Relaxed structures from a DFT study of GeH4 adsorbed on amorphous HfO2 with 6.7 F per nm²

They can include metastable forms and reference structures, such as a clean host or a free molecule. Learned potentials proposed many of the starting structures, and made any amorphous part.

A slab (F8GeH10Hf28O55), relaxed in r2SCAN+rVV10 with the first 49 atoms held:
102
Lattice="11.0452 0 0 -0.3012 10.8186 0 0 0 30" pbc="T T F"
H 3.936 6.808 5
O 4.146 7.473 5.655
H 0.503 1.544 6.021
H 2.618 3.776 6.006
O 1.034 0.885 6.479
O 1.971 3.436 6.627
H 6.892 8.544 6.691
O 1.544 9.102 6.869
O 9.528 8.735 7.066
Hf 3.057 7.979 7.209
H 4.377 10.627 7.22
O 2.018 6.307 7.3
O 4.565 9.685 7.311
O 6.901 8.257 7.61
Hf -0.088 9.996 7.559
O 10.165 4.413 7.75
Hf 2.333 1.742 7.914
O 4.261 1.958 7.916
Hf 1.026 4.792 7.981
H 6.879 6.044 7.958
O 9.872 0.572 8.287
O 6.962 5.309 8.578
O 7.571 2.533 8.751
Hf 8.725 8.243 8.782
O 1.72 0.124 8.932
Hf 5.617 9.168 9.042
O 1.548 3.061 9.13
Hf 8.717 4.309 9.109
O 3.958 7.954 9.117
Hf 5.618 2.347 9.356
O 9.403 6.454 9.389
O 10.53 9.066 9.431
O 5.564 0.263 9.567
Hf 8.797 1.012 9.78
O 7.66 9.826 9.836
O 0.983 5.385 9.872
O 5.046 4.194 9.951
O 6.887 7.56 9.973
O 9.74 2.813 10.215
Hf 6.206 5.764 10.69
O 1.466 8.172 10.661
Hf 0.733 10.249 10.7
Hf -0.152 6.857 10.828
Hf 0.517 3.438 10.92
O 7.726 4.499 10.956
O 4.279 2.079 11.061
O 6.846 1.814 11.203
Hf 3.387 7.977 11.179
O 5.192 9.052 11.168
O 9.944 0.185 11.267
O 0.975 1.494 11.351
O 4.18 6.145 11.36
O 10.299 5.042 11.612
O 2.767 10.19 11.582
Hf 5.166 0.323 11.651
Hf 4.037 3.959 11.815
O 9.402 8.117 11.824
Hf 7.387 8.71 11.751
O 2.052 4.095 12.188
O 6.852 6.843 12.387
O 6.704 10.461 12.541
Hf 7.389 3.184 12.604
O 5.776 4.402 12.657
O 0.408 9.888 12.731
O 0.402 6.85 12.936
Hf 10.733 1.058 12.994
O -0.04 3.141 13.242
O 2.975 8.084 13.235
O 8.802 1.786 13.333
O 4.434 0.125 13.543
O 3.8 2.729 13.542
Hf 10.302 5.125 13.599
O 8.31 4.743 13.73
Hf 10.12 8.607 13.775
Hf 2.223 10.104 13.751
O 7.86 8.652 13.931
O 1.538 1.171 14.021
O 6.413 1.923 13.993
Hf 1.919 3.295 14.125
Hf 7.785 0.26 14.213
Hf 7.489 6.597 14.24
O 9.507 10.509 14.346
O 3.318 5.157 14.38
Hf 1.911 6.85 14.405
O 9.485 6.81 14.628
O 0.856 5.017 14.845
F 5.478 7.11 14.776
Hf 4.632 1.597 14.918
O 0.954 8.603 14.867
F 3.344 0.009 15.638
F 6.335 0.145 15.692
F 5.22 3.503 15.805
Hf 4.64 5.483 15.78
F 2.869 2.63 15.869
F 6.785 5.539 15.908
H 10.888 1.973 16.075
H 9.194 3.824 16.087
F 3.178 7.044 16.053
H 8.473 1.477 16.303
Ge 9.581 2.477 16.673
F 4.238 5.278 17.62
H 9.659 2.529 18.185

A slab (F8GeH10Hf28O55), relaxed in r2SCAN+rVV10 with the first 49 atoms held:
102
Lattice="11.0452 0 0 -0.3012 10.8186 0 0 0 30" pbc="T T F"
H 3.936 6.808 5
O 4.146 7.473 5.655
H 0.503 1.544 6.021
H 2.618 3.776 6.006
O 1.034 0.885 6.479
O 1.971 3.436 6.627
H 6.892 8.544 6.691
O 1.544 9.102 6.869
O 9.528 8.735 7.066
Hf 3.057 7.979 7.209
H 4.377 10.627 7.22
O 2.018 6.307 7.3
O 4.565 9.685 7.311
O 6.901 8.257 7.61
Hf -0.088 9.996 7.559
O 10.165 4.413 7.75
Hf 2.333 1.742 7.914
O 4.261 1.958 7.916
Hf 1.026 4.792 7.981
H 6.879 6.044 7.958
O 9.872 0.572 8.287
O 6.962 5.309 8.578
O 7.571 2.533 8.751
Hf 8.725 8.243 8.782
O 1.72 0.124 8.932
Hf 5.617 9.168 9.042
O 1.548 3.061 9.13
Hf 8.717 4.309 9.109
O 3.958 7.954 9.117
Hf 5.618 2.347 9.356
O 9.403 6.454 9.389
O 10.53 9.066 9.431
O 5.564 0.263 9.567
Hf 8.797 1.012 9.78
O 7.66 9.826 9.836
O 0.983 5.385 9.872
O 5.046 4.194 9.951
O 6.887 7.56 9.973
O 9.74 2.813 10.215
Hf 6.206 5.764 10.69
O 1.466 8.172 10.661
Hf 0.733 10.249 10.7
Hf -0.152 6.857 10.828
Hf 0.517 3.438 10.92
O 7.726 4.499 10.956
O 4.279 2.079 11.061
O 6.846 1.814 11.203
Hf 3.387 7.977 11.179
O 5.192 9.052 11.168
O 9.951 0.185 11.266
O 0.981 1.501 11.35
O 4.183 6.147 11.36
O 10.294 5.045 11.61
O 2.781 10.2 11.585
Hf 5.151 0.311 11.654
Hf 7.389 8.709 11.736
Hf 4.03 3.966 11.801
O 9.411 8.121 11.807
O 2.045 4.114 12.182
O 6.86 6.839 12.389
O 6.69 10.449 12.512
Hf 7.378 3.162 12.627
O 5.767 4.38 12.658
O 0.426 9.902 12.726
O 0.398 6.861 12.931
Hf 10.742 1.073 12.994
O -0.043 3.155 13.247
O 2.968 8.1 13.232
O 8.81 1.789 13.33
O 3.778 2.759 13.533
O 4.449 0.139 13.572
Hf 10.287 5.133 13.593
O 8.299 4.741 13.757
Hf 10.136 8.616 13.758
Hf 2.227 10.122 13.763
O 7.891 8.678 13.898
O 1.539 1.198 14.027
O 6.426 1.865 14.088
Hf 1.903 3.33 14.124
Hf 7.839 0.185 14.183
Hf 7.499 6.616 14.243
O 9.558 10.518 14.35
O 3.298 5.214 14.372
Hf 1.895 6.868 14.398
O 9.488 6.826 14.619
F 5.481 7.172 14.733
O 0.834 5.037 14.845
Hf 4.596 1.656 14.913
O 0.953 8.627 14.864
F 3.326 0.038 15.64
F 5.209 3.631 15.683
Hf 4.627 5.577 15.761
F 6.516 10.721 15.838
F 2.851 2.7 15.87
F 6.778 5.636 15.935
F 3.162 7.106 16.051
H 4.973 1.41 17.102
H 7.245 2.412 17.293
F 4.257 5.324 17.607
Ge 6.059 1.908 18.087
H 6.406 0.69 18.919
H 5.402 3.014 18.886

A slab (F8GeH10Hf28O55), relaxed in r2SCAN+rVV10 with the first 49 atoms held:
102
Lattice="11.0452 0 0 -0.3012 10.8186 0 0 0 30" pbc="T T F"
H 3.936 6.808 5
O 4.146 7.473 5.655
H 0.503 1.544 6.021
H 2.618 3.776 6.006
O 1.034 0.885 6.479
O 1.971 3.436 6.627
H 6.892 8.544 6.691
O 1.544 9.102 6.869
O 9.528 8.735 7.066
Hf 3.057 7.979 7.209
H 4.377 10.627 7.22
O 2.018 6.307 7.3
O 4.565 9.685 7.311
O 6.901 8.257 7.61
Hf -0.088 9.996 7.559
O 10.165 4.413 7.75
Hf 2.333 1.742 7.914
O 4.261 1.958 7.916
Hf 1.026 4.792 7.981
H 6.879 6.044 7.958
O 9.872 0.572 8.287
O 6.962 5.309 8.578
O 7.571 2.533 8.751
Hf 8.725 8.243 8.782
O 1.72 0.124 8.932
Hf 5.617 9.168 9.042
O 1.548 3.061 9.13
Hf 8.717 4.309 9.109
O 3.958 7.954 9.117
Hf 5.618 2.347 9.356
O 9.403 6.454 9.389
O 10.53 9.066 9.431
O 5.564 0.263 9.567
Hf 8.797 1.012 9.78
O 7.66 9.826 9.836
O 0.983 5.385 9.872
O 5.046 4.194 9.951
O 6.887 7.56 9.973
O 9.74 2.813 10.215
Hf 6.206 5.764 10.69
O 1.466 8.172 10.661
Hf 0.733 10.249 10.7
Hf -0.152 6.857 10.828
Hf 0.517 3.438 10.92
O 7.726 4.499 10.956
O 4.279 2.079 11.061
O 6.846 1.814 11.203
Hf 3.387 7.977 11.179
O 5.192 9.052 11.168
O 9.949 0.184 11.267
O 0.978 1.498 11.352
O 4.183 6.147 11.361
O 10.296 5.044 11.612
O 2.776 10.199 11.585
Hf 5.154 0.317 11.654
Hf 7.39 8.706 11.737
Hf 4.036 3.961 11.812
O 9.409 8.12 11.815
O 2.05 4.102 12.184
O 6.864 6.838 12.387
O 6.7 10.455 12.507
Hf 7.387 3.172 12.616
O 5.775 4.391 12.657
O 0.418 9.898 12.729
O 0.402 6.857 12.932
Hf 10.739 1.067 12.997
O -0.042 3.149 13.249
O 2.97 8.096 13.232
O 8.807 1.782 13.33
O 3.791 2.741 13.544
O 4.449 0.129 13.567
Hf 10.296 5.131 13.596
O 8.307 4.739 13.758
Hf 10.132 8.615 13.767
Hf 2.228 10.115 13.755
O 7.874 8.675 13.912
O 1.536 1.187 14.03
O 6.423 1.891 14.03
Hf 1.914 3.312 14.125
Hf 7.813 0.203 14.177
Hf 7.497 6.609 14.243
O 3.308 5.195 14.368
Hf 1.903 6.861 14.4
O 9.536 10.516 14.357
O 9.488 6.825 14.62
F 5.475 7.143 14.732
O 0.845 5.03 14.845
Hf 4.634 1.63 14.925
O 0.954 8.618 14.865
F 3.326 0.011 15.639
F 6.58 0.025 15.742
F 5.234 3.593 15.699
Hf 4.634 5.537 15.763
F 2.858 2.684 15.871
F 6.781 5.625 15.938
F 3.172 7.085 16.05
H 5.001 1.564 17.15
F 4.229 5.283 17.601
H 4.367 10.171 18.189
Ge 4.367 0.826 18.353
H 2.89 1.141 18.367
H 5.094 1.419 19.548
